Simulation summary

wurtzite ZnO [P63mc], S on O's site next to a vacancy of Zn, charge +1, spin 1/2, about C1 symmetry, nucleus: Zn with 3 O at 1.92 to 1.93 Å and 1 S at 2.69 Å, 2.69 Å from the atom with the most spin; DD-PBE0 on HSE06 geometries (remark: the isotropic part lacks core polarization); isotropic part of the zinc-67 hyperfine coupling 6.87 MHz; Zn-67 anisotropic HFCC A_dip (A∥ = A_iso + 2A_dip) 4.13 MHz
amorphous InGaZnO4 with 6.9 OH per nm², band of the bend of OH bonded to Ga and In (mixed with the C-C stretch of CH3 bonded to C; the higher in wavenumber of 2 such; 2 modes per cell) at the reacting site after the step O-H* + Si(OEt)4 → O-Si(OEt)3* + EtOH, 1.2 nm² cell; r2SCAN+rVV10 (remark: one small patch, and a learned potential made the glass; the product may have lower forms); portion of the band attributable to the stated motion 43 %
single zirconium adatom at a close-packed step of Nb(110); transition-state theory on RPBE with PBEsol's prefactor (remark: the same calculation in r2SCAN+rVV10 missed its lab check on barriers; the slab's magnetism may be an artefact; the prefactor is assumed, and may be tenfold off); k_ex,down per path (T = 25 °C) 2200 s⁻¹; k_ex,down per path (T = 100 °C) 140000 s⁻¹; k_ex,down per path (T = 250 °C) 1.6e+07 s⁻¹; k_ex,down per path (T = 400 °C) 2.2e+08 s⁻¹
amorphous In2O3, O atom (bonded to 4 In; 1.92 Å from the defect) at interstitial H (charge +1; as a hydroxyl; nearest metals In at 2.6 Å, In at 2.7 Å, In at 2.8 Å, In at 2.9 Å and In at 2.9 Å); r2SCAN meta-GGA (remark: such values missed their lab check; a learned potential made the glass); ¹⁷O quadrupolar coupling constant C_Q -2.13 MHz; η (EFG) 0.54
unpassivated, adsorbate-free Ge(001) surface, 2×1, reaction Si3H8(g) → SiH(SiH3)2* + H* (dissociative adsorption; SiH(SiH3)2 goes to the Sn atom and H to the Ge atom) at neighbouring atoms of two dimers in one row (bare Ge and bare Sn), surface supercell of 2.56 nm²; HSE06-D3(BJ)//r2SCAN+rVV10 (remark: r2SCAN+rVV10 missed its lab check on barriers; a state with two lone dangling bonds may have a lower, spin-polarized form); forward reaction barrier from the adsorbed state 0.91 eV; E_TS relative to separated reactants -0.15 eV; energy barrier of the reverse step 1.57 eV; ΔE‡_overall, largest rise from any state to a subsequent one 0.91 eV
monoclinic ZrO2 [P21/c], Pb on Zr's site, charge -1, spin 1/2, about C1 symmetry, nucleus: O with 3 Zr at 2.13 to 2.21 Å and 1 Pb at 2.31 Å, 2.31 Å from the atom with the most spin; r2SCAN on HSE06 geometries (remark: this charge is never the stable one; in a test radical the isotropic part was over 25% off the all-electron value); ¹⁷O A_iso -70.7 MHz; A_dip(¹⁷O) (A∥ = A_iso + 2A_dip) -16.5 MHz
diffusion of the pair of substitutional Ta and a vacancy on Al sites in bulk Al3Sc; r2SCAN meta-GGA (remark: this method missed its lab check); barrier to migration 1.56 eV
tetragonal strontium titanate [No. 140], copper dopant on a titanium site (Cu_Ti), total magnetization (μB): 0 for q = +1, 1 for q = 0; HISS + one-dimensional multiphonon theory with HSE06 coupling (remark: a lower electronic state was found; depends on the cell's size; may include a distortion of the host itself; other routes probably dominate; such values missed their lab check badly, and real capture can be far faster); σ_n (direct multiphonon, 300 K, q = +1) 2.3e-22 cm²
reaction MoH2Cp2* + H* → MoH2(Cp)* + CpH* on Mo(110); harmonic transition-state theory on RPBE//rev-vdW-DF2 (remark: the saddle is only one stage's, and another may be higher; the barrier may be far too high, as the path may not begin at the reactant's lowest pose; DFT didn't follow the whole path); lg(k_rev/s⁻¹) at 300 °C, site-normalised, unit coverages 5.1
amorphous oxide of Ga and Zn in the atomic ratio 1:2, O atom (bonded to 1 Ga and 2 Zn; 2.85 Å from the defect) at interstitial H (charge -1; as a hydroxyl; nearest metals Ga at 2.3 Å, Zn at 2.4 Å, Ga at 2.6 Å, Ga at 2.7 Å and Zn at 2.8 Å); r2SCAN meta-GGA (remark: not checked against measurements; a learned potential made the glass; it may ionize in a larger cell; metals trap two of the electrons, and in HSE06 such forms are almost never as stable as charge +1; without the cell's charged background, about 0.2 eV higher per unit of positive charge; with the core hole its sign may differ); O 1s BE shift (initial state only) vs. mean O BE of the defect-free film -0.24 eV; initial-state O 1s core-level binding energy shift relative to the same atom in the defect-free structure -0.33 eV
3C-silicon carbide, magnesium dopant on a carbon site (Mg_C), defect charge +1, 1 unpaired spin, Mg shifted off its lattice site, akin to an interstitial-vacancy complex, no phonon scattering by electrons or holes; r2SCAN + T-matrix and Boltzmann transport (remark: this method missed its lab check on dopants that give free carriers; the defect's scattering is probably a little low; leaves out scattering by the defect's spin or reorientation; may not be converged in the phonon mesh; rough, as its electronic state depends on the k-points); critical defect density n_c for a 10% loss of lattice thermal conductivity (LTC) at 300 K 1.5e+18 cm⁻³; critical defect density n_c for a 50% loss of lattice thermal conductivity (LTC) at 300 K 2.5e+19 cm⁻³
amorphous oxide of In and Zn in the atomic ratio 1:2, H atom (neighbours Zn at 1.76 Å (which has 4 O), In at 1.86 Å (4 O), In at 2.38 Å (5 O); nearest O at 2.43 and 2.46 Å) at an O vacancy with one H 2.7 Å away (charge 0; as H on metal; the missing O was bonded to 1 In and 3 Zn; the metals nearest to the vacant site are Zn at 1.8 Å, Zn at 1.9 Å, Zn at 1.9 Å, In at 2.6 Å and In at 2.9 Å); HSE06 on r2SCAN geometries (remark: not checked against measurements; a learned potential made the glass; it may ionize in a larger cell; this form is never the stable one in HSE06); ¹H isotropic hyperfine coupling constant 33.1 MHz; A_min(¹H) (hyperfine principal value of smallest magnitude) 31.4 MHz; middle eigenvalue of the ¹H hyperfine matrix (ordered by magnitude) 31.5 MHz; principal hyperfine parameter A_ii of ¹H (largest in magnitude) 36.3 MHz
amorphous In-Ga-Zn oxide (In:Ga:Zn = 3:1:1), Ga atom (bonded to 4 O; 2.88 Å from the defect) at an O vacancy (charge 0; the missing O was bonded to 3 In and 1 Zn; nearest metals In at 1.8 Å, In at 2.1 Å, Zn at 2.4 Å, In at 2.4 Å and Ga at 2.9 Å); HSE06 on r2SCAN geometries (remark: such values missed their lab check; a learned potential made the glass); C_Q (e²qQ/h) of ⁷¹Ga -13.8 MHz
SiOC(CH3)(CHC(CH3)(O)) adsorbate on the Co/Si-terminated (110) surface of CoSi2; rev-vdW-DF2 (remark: this method missed its lab check); energy of formation from CH4(g), H2O(g), SiH4(g) and H2(g) 3.58 eV
Ru (ruthenium) [No. 194], H-N interstitial pair, 3.51 Å pair in a 96-site cell, first shells of 6 Ru for H and 6 Ru for N, 1 host atom common to both; r2SCAN meta-GGA; relaxation volume difference ΔΩ_rel (pair minus sum of isolated defects) 0.0 Å3; largest displacement among the host lattice atoms 0.13 Å; Bader charge on H -0.20 e; closest H-Ru contact 1.90 Å; Bader charge on N -1.09 e; closest N-Ru contact 2.00 Å
CH3C(CH2)NC(CH2)NC(CH2)CH3 on the Al/Cu-terminated η2-CuAl(001) surface, with a the longest and b the shortest cell axis; r2SCAN+rVV10//rev-vdW-DF2 (remark: the same calculation in rev-vdW-DF2 missed its lab check); formation energy relative to CH4(g), NH3(g) and H2(g) 7.98 eV
reaction Sc(Me-amd)3* → Sc(Me-amd)2* + Me-amd* on Sc/Si-terminated ScSi(010) (axes c < a < b), Me-amd: N,N'-dimethylacetamidinate; harmonic transition-state theory on r2SCAN+rVV10//rev-vdW-DF2 (remark: the same calculation in rev-vdW-DF2 missed its lab check on barriers; DFT didn't follow the whole path); lg(k_fwd/s⁻¹) at 200 °C 2.9; lg(k_fwd/s⁻¹) at 300 °C 4.5; lg(k_fwd/s⁻¹) at 400 °C 5.6; lg(k_rev/s⁻¹) at 300 °C, site-normalised, unit coverages -3.0; log10 of the reactive sticking coefficient at 300 °C 0.0
Si2CN4 (silicon carbodiimide nitride) [No. 41], interstitial tantalum (Ta_i), with Δμ_Ta = -3.38 eV relative to the elemental phase; r2SCAN with HSE06 band edges (remark: a lower state may be missing; the host itself is unstable; the chemical potentials are unsure; an unsure finite-size correction; not checked against measurements); defect formation energy ΔH_D,q (q = +4, E_F = E_V) 1.19 eV; defect formation energy ΔH_D,q (q = +3, E_F = E_V) 1.22 eV; defect formation energy ΔH_D,q (q = +2, E_F = E_V) 1.73 eV; defect formation energy ΔH_D,q (q = -3, E_F = E_V) 18.99 eV; defect formation energy ΔH_D,q (q = -4, E_F = E_V) 25.10 eV
CoAl (cobalt aluminide) [No. 221], interstitial bromine (Br_i), most favorable position, Br surrounded by 4 Co and 2 Al atoms, with respect to Br in gaseous Br2; r2SCAN+rVV10 on rescaled r2SCAN geometries (remark: not checked against measurements; run without spin, though r2SCAN would give the crystal moments; the small cell strains the interstitial, raising its energy); solution energy E_sol excluding zero-point energy 10.40 eV; solution energy including r2SCAN zero-point energy 10.44 eV
W (tungsten) [No. 229], aluminum as a solute on the (110) face, unreconstructed vicinal (5 4 -1) surface, steps along [1-11], terrace width 11.6 Å, one Al atom per 8.2 Å of step length; r2SCAN+rVV10 on rescaled PBEsol geometries (remark: this method missed its lab check); terrace-to-step segregation energy (lowest-energy site on each, positive for enrichment at steps) 0.23 eV; change in step line energy upon Al segregation from the terrace to the step edge -29 meV/Å; log10 of the step-to-terrace site occupancy ratio (most stable site of each, dilute Boltzmann estimate at 25 °C) 4.0; log10 of the step-to-terrace site occupancy ratio (most stable site of each, dilute Boltzmann estimate at 200 °C) 2.5; log10 of the step-to-terrace site occupancy ratio (most stable site of each, dilute Boltzmann estimate at 400 °C) 1.8
a-LaAlO3, one H2 molecule, at rest in the deepest energy well of a single cell, centered 2.4 Å from the closest atom of the undisturbed matrix, with a closest contact of 2.29 Å between H and O; r2SCAN+rVV10 (remark: a learned potential made the glass); highest harmonic frequency of the guest (host atoms fixed) 4100 1/cm; 2nd highest guest harmonic frequency in the frozen-host approximation 1020 1/cm; harmonic wavenumber ν̃ of the 3rd highest guest mode in a rigid glass matrix 740 1/cm; 4th highest harmonic frequency from the guest-only partial Hessian 480 1/cm; 5th highest harmonic frequency from the guest-only partial Hessian 410 1/cm; 6th highest harmonic frequency from the guest-only partial Hessian 160 1/cm
α-alumina, tellurium dopant on an oxygen site (Te_O), net spin moment: 1 μB for charge +3, 0 μB for charge +2, metastable defect configuration for charge +2; HISS (remark: one charge is never the lowest (negative U); such barriers missed their lab check, and real ones can be far lower); E_b (Marcus), electron capture, q = +3 1.94 eV; non-radiative hole-capture barrier by Marcus theory, starting from charge state +2 0.97 eV
gas-phase insertion reaction of GeH2 with SnCl2 giving Sn(GeH2Cl)Cl; ωB97X-D3(BJ) (remark: the bond is only partly broken in the product); d(Sn–Cl) of the broken bond in the product 2.73 Å; Mayer's bond order for the ruptured tin-chlorine bond in the reaction product 0.41; length of the newly formed Sn–Ge bond in the product 2.63 Å; Mayer's bond order for the new tin-germanium bond in the reaction product 0.81; length of the newly formed Ge–Cl bond in the product 2.29 Å; Mayer's bond order for the new germanium-chlorine bond in the reaction product 0.72
a-CaMgSi2O6, reaction Mg-O + HF → Mg-F + H-O of one molecule with one Mg-O bond, magnesium–oxygen bond of 1.92 Å taken as representative, attacked magnesium with 4 O neighbours, leaving oxygen bonded to 1 Si, 1 Mg and 1 Ca at 128° and 133° to the bond; rev-vdW-DF2 on r2SCAN+rVV10 geometries (remark: the same calculation in r2SCAN+rVV10 missed its lab check on reaction energies; a learned potential made the glass; other bonds change too; the search is unsure in glasses with a metal; the molecule falls apart with no barrier; the attacked bond doesn't fully break); Δ_rE relative to the infinitely separated molecule and glass, negative if exoergic -0.24 eV
reaction Ru(acac)2(CO)2* → Ru(CH3C(O)CC(CH3)O)(acac)(CO)2* + H* on Al-terminated RuAl(100) precovered with 2.5 CH3 per nm², 1.61 nm² cell, acac: acetylacetonate; RPBE//rev-vdW-DF2 (remark: the barrier may be far too high, as the path may not begin at the reactant's lowest pose); forward activation barrier from the adsorbed reactant 1.54 eV
ordered Hf0.5Zr0.5O2 [No. 7], tungsten dopant on a hafnium site adjacent to a vacancy on the oxygen sublattice (W_Hf–V_O), polar orthorhombic phase, Hf and Zr in alternate (001) planes, charge +3, spin 1/2, on the O site with 2 Hf and 2 Zr at a mean 2.19 Å, about C1 symmetry, nucleus: Zr with 7 O at 2.03 to 2.32 Å, 3.4 Å from the atom with the most spin; PBEsol on HSE06 geometries (remark: hardly checked against measurements for such a metal; the isotropic part lacks core polarization); b(⁹¹Zr) (axial hf coupling, A∥ = a + 2b) -1.61 MHz
polar Pca2₁ ZrO2 with cation-site fractions of 12.5% La and 6.25% W, cell and ions relaxed to zero stress, single Zr26La4W2O64 SQS cell; r2SCAN+rVV10; unit-cell volume per cation site 35.45 Å3; mean polar displacement of the anions from their fluorite sites 0.255 Å
reactant complex of the protolysis reaction NiCl2 + (CH3)3CNH2 → Ni((CH3)3CNH)Cl + HCl in the gas phase, triplet spin state; ωB97X-D3(BJ); Ni–Cl distance (bond broken in the reaction) 2.15 Å; Mayer bond order of the reaction's scissile Ni–Cl bond 0.94; H–N distance (bond broken in the reaction) 1.02 Å; Mayer bond order of the reaction's scissile H–N bond 0.96; r(Ni–N) for the bond made in the reaction 2.03 Å; nickel-nitrogen bond order from Mayer analysis for the bond that the reaction forms 0.50
α-cristobalite SiO2(101) slab bearing 4.9 single silanols (≡Si-OH) per square nanometer of surface, band of the torsion of OH bonded to Hf (one mode per cell) at the reacting site before the step Hf-O-H* + TiCl4 → Hf-O-TiCl3* + HCl (earlier: HfCl4 binds at O-H and loses Cl as HCl, then H2O replaces the grafted group's Cl with OH, releasing HCl (three times)), simulation cell of 1.6 nm²; GGA-PBEsol (remark: not checked against measurements; less sure, as it couples to atoms that were held); out-of-plane IR intensity per cell 13 km/mol
CH3O adsorbed on Ir(111) precovered with 1.9 hfac per nm², 1.61 nm² cell, hfac: hexafluoroacetylacetonate; r2SCAN+rVV10//rev-vdW-DF2 (remark: the same calculation in rev-vdW-DF2 missed its lab check on clean surfaces; the clean surface's cell may differ in width); change in adsorption energy relative to the clean surface (positive = weaker binding) -0.06 eV
reaction Al(N(CH3)2)2* + ZrCpCl3* → Al(N(CH3)2)2Cl* + ZrCpCl2* on Al-terminated D023-ZrAl3(110); harmonic transition-state theory on r2SCAN+rVV10//rev-vdW-DF2 (remark: the same calculation in rev-vdW-DF2 missed its lab check on barriers); log10 of the forward rate constant in site⁻¹ s⁻¹ at 200 °C and unit coverages 7.8; log10 of the forward rate constant in site⁻¹ s⁻¹ at 300 °C and unit coverages 8.6; log10 of the forward rate constant in site⁻¹ s⁻¹ at 400 °C and unit coverages 9.1; lg(k_rev/s⁻¹) at 300 °C, site-normalised, unit coverages 3.5
hafnon (hafnium silicate), lanthanum dopant on a hafnium site adjacent to a vacancy on the oxygen sublattice (La_Hf–V_O), charge 0, spin 1/2, about Cs symmetry, nucleus: O with 1 Si at 1.61 Å and 2 Hf at 2.21 to 2.25 Å, 1.61 Å from the atom with the most spin; HSE06 hybrid DFT (remark: this charge is never the stable one); ¹⁷O HFC principal value A_ii (lowest in magnitude) -43.0 MHz; intermediate-magnitude principal value of the ¹⁷O hyperfine tensor -44.4 MHz; largest-magnitude principal value of the ¹⁷O hyperfine tensor -86.1 MHz; core-polarization contribution to the ¹⁷O isotropic hyperfine coupling constant 10.3 MHz